Simulation summary

α-cristobalite SiO2(101) with 4.9 single silanols per nm², reaction O-BBr2* + H2O → O-BBr(OH)* + HBr (co-reactant's ligand exchange; following O-H* + BBr3 → O-BBr2* + HBr; the grafted B is bonded to one O of the surface), 1.63 nm² cell
functional: r2SCAN+rVV10
length of the newly formed B–O bond in the product: 1.35 Å
length of the newly formed H–O bond in the product: 0.97 Å